Q: What does rigid-ion Morse (force field) give for cassiterite (SnO2) (+3% biaxial strain in the (100) plane) (remark: without LO-TO splitting)?
A: The ω_max(Γ) is 830 cm-1.
Measurements on unstrained SnO2 (rutile, P42/mnm) find a highest zone-centre phonon of 777 cm⁻¹ (single crystal, B2g mode).

Task: estimate the r2SCAN result for Ca6S5Se in C2/m (-3% uniaxial strain along [100]).
Answer: lowest Γ-point phonon frequency excluding acoustic modes (imaginary reported as negative) 128.7 cm-1, average ε∞ 4.712 and orientationally averaged refractive index in the long-wavelength limit 2.171

Task: estimate the vdW-DF3-opt1 result for RhPdAs in F-43m, No. 216.
Answer: bulk modulus K 179 GPa

Task: estimate the r2SCAN result for Li2SnSTe2 in P3m1, No. 156 (remark: without LO-TO splitting).
Answer: ω_max(Γ) 277 cm-1

Task: estimate the r2SCAN result for Pt4Pd6LiAu in I4/mmm.
Answer: E_form -0.14 eV/atom

Q: What does SCAN+rVV10 give for MnAl in Pm-3m, No. 221?
A: The magnetic moment per atom is 1.66 μB/atom.

Q: What does TM give for CaLaNiCu in Amm2, No. 38 (-4.5% uniaxial strain along [001], other dimensions held)?
A: The near-Fermi-level density of states (DOS, window half-width ≈ 0.2 eV) is 0.750 states/eV per atom and the average Fermi velocity is 3.446 10⁵ m/s.

Task: estimate the r2SCAN result for SrMg7O8 in P3m1, No. 156.
Answer: lowest Γ-point phonon frequency excluding acoustic modes (imaginary reported as negative) 107.7 cm-1, average ε∞ 2.941, orientationally averaged refractive index in the long-wavelength limit 1.715 and refractive index difference ne − no 0.003

Task: estimate the HSE06 result for IrGa2 in Immm, No. 71.
Answer: bulk modulus K 151 GPa

Q: What does r2SCAN give for CsAlH4 in F-43m, No. 216?
A: The atomic volume is 21.3 Å³ per atom.

Q: What does HSE12s give for Y2AlSi2 in Immm, No. 71?
A: The calculated bandgap energy is 0.00 eV.

Task: estimate the vdW-DF3-opt2 result for Hg4ZnSe2Te3 in Imm2, No. 44 (remark: doubtful: it includes the strain energy of another functional's geometry).
Answer: E_form -0.16 eV/atom

Q: What does DD-RSH-CAM give for 2H-SnS2 (+2.4% uniaxial strain along [11-20], other dimensions held)?
A: The calculated bandgap energy is 2.33 eV.
Experiment gives unstrained SnS2 (CdI2 type, berndtite, P-3m1) a band gap of 2.2 eV.

Task: estimate the PBEsol result for La3Ga2 in I4/mmm, No. 139.
Answer: E_form -0.43 eV/atom

Q: What does HSE06 give for Y4Ti4Pb3Ge in I4mm, No. 107 (remark: doubtful)?
A: The atomic volume is 23.8 Å³ per atom.

Task: estimate the HISS result for ordered Mg0.5Cd0.5Te in Pmn21, No. 31.
Answer: calculated bandgap energy 2.66 eV

Task: estimate the MACE-MPA-0 (machine-learned potential) result for TiCr2SiC4 in P3m1, No. 156.
Answer: E_form 0.14 eV/atom

Q: What does PBEsol give for Ca2Nb2O7 in C2/m, No. 12?
A: The static relative permittivity is 11.2.
Experimentally, Ca2Nb2O7 (P21) has a static permittivity of 45 (298 K, approximate, at 50 MHz).

Task: estimate the MACE-MPA-0 (machine-learned potential) result for PbSnSeS in C2/m, No. 12.
Answer: bulk modulus K 48 GPa

Q: What does LDA give for AlB4P4Sb in I-4, No. 82?
A: The calculated minimum direct energy gap is 1.625 eV.

Q: What does optPBE-vdW give for MgScPtRh in F-43m, No. 216?
A: The bulk modulus K is 131 GPa.

Task: estimate the LDA result for SnGe12Si3 in P3m1 (+3% biaxial strain in the (0001) plane, other dimensions held).
Answer: energy difference ΔE with respect to the unstrained lattice 21.79 meV atom⁻¹ and average in-plane stress (σxx + σyy)/2 (tensile > 0) 4.828 GPa

Task: estimate the r2SCAN result for B5N3PAs in Imm2, No. 44 (+0.75% shear strain between [001] and [100]).
Answer: energy difference ΔE with respect to the unstrained lattice 0.363 meV atom⁻¹ and shear stress 1.860 GPa

Q: What does HISS give for Sr3Ga2O6 in I4/mmm, No. 139?
A: The calculated minimum direct energy gap is 4.554 eV.